Sr<sub>15</sub>Ni<sub>3</sub>N<sub>2</sub> (P-3m1, no. 164) / r2SCAN / formation enthalpy -0.18 eV/atom
GeTa<sub>3</sub>Se<sub>6</sub> (P6<sub>3</sub>22, no. 182), spin polarisation off / r2SCAN / formation enthalpy -0.75 eV/atom
LaZnNTe (P4/nmm, no. 129) / r2SCAN / formation enthalpy -0.89 eV/atom
Na<sub>2</sub>Au<sub>3</sub>Tl (R-3m, no. 166) / PBE / formation enthalpy -0.25 eV/atom
CaZn<sub>2</sub>N<sub>2</sub> (P-3m1, no. 164) / HSE06 / formation enthalpy -0.40 eV/atom
cobalt(II,III) sulfide (C2/m, no. 12) / r2SCAN / formation enthalpy -0.48 eV/atom; vs lab value: Co3S4 (Fd-3m): formation enthalpy -358.99 kJ/mol (298 K)
ditungsten trinitride (R-3m, no. 166), spin polarisation off / r2SCAN / formation enthalpy -0.11 eV/atom
HfZrNiP (P2<sub>1</sub>/m, no. 11) / r2SCAN / formation enthalpy -1.07 eV/atom